Calculated properties

Q: What does GW (G₀W₀@r²SCAN) give for Bi2Ge2O7 (C2/m)?
A: The calculated Eg is 3.70 eV.

Q: What does r²SCAN+rVV10 give for Rb2HoBiSe4 (P2/m) (remark: 4f levels left out)?
A: The calculated Eg is 2.15 eV.

Task: estimate the DFT (r2SCAN) result for NdCo2Al8 (Pbam) (remark: 4f levels left out).
Answer: calculated Eg 0.00 eV

Task: estimate the hybrid DFT (HSE06) result for La2GdAuO6 (P-1).
Answer: calculated Eg 3.42 eV

Task: estimate the hybrid DFT (HSE06) result for Be2CoF6 (C2/c).
Answer: calculated Eg 5.31 eV

Task: estimate the DFT (r2SCAN) result for MgZnIn14 (P4/mmm).
Answer: calculated Eg 0.00 eV

Q: What does hybrid DFT (HSE06) give for CaLaAuTe3 (Cmcm)?
A: The calculated Eg is 1.27 eV.

Q: What does hybrid DFT (HSE06) give for LiAgHgBr4 (Imma)?
A: The calculated Eg is 1.93 eV.

Task: estimate the DFT (r2SCAN) result for Sc4PS3 (I4/mmm).
Answer: calculated Eg 0.00 eV

Q: What does hybrid DFT (HSE06) give for eveite (Mn2(AsO4)(OH))?
A: The calculated Eg is 3.16 eV.

Q: What does hybrid DFT (HSE06) give for PaOICl (R3m)?
A: The calculated Eg is 1.93 eV.

Q: What does hybrid DFT (HSE06) give for SrTh(BO3)2 (R-3)?
A: The calculated Eg is 6.38 eV.